Calculated properties

r²SCAN+rVV10 run on an O vacancy near the interface of SiO2 on the polar faces of GaN, 1.2 Å into the amorphous SiO2 from interface 1, the Ga face, (0001), of GaN against SiO2, total charge 0, reaction: the O vacancy + H2 → 2 H on its cations (remark: one path at one site in one model; not checked against measurements) finished: IS energy referenced to the separated reactants, neutral site and gas-phase H2 = -0.23 eV, formation energy of the final state from the neutral site and gas-phase H2 = -1.07 eV
HISS run on a regular Al-O bond near the interface of Al2O3 on 4H-SiC(0001), 1.3 Å into the amorphous Al2O3 from interface 1, the Si face, (0001), of 4H-SiC against Al2O3, total charge 0, reaction: Al-O + H2 → Al-H + H-O (remark: one path at one site in one model; the bonds that change differ from those named; not checked against measurements) finished: IS energy referenced to the separated reactants, neutral site and gas-phase H2 = 0.56 eV, ΔE_TS vs. neutral site + H2(g) = 1.94 eV, formation energy of the final state from the neutral site and gas-phase H2 = 1.44 eV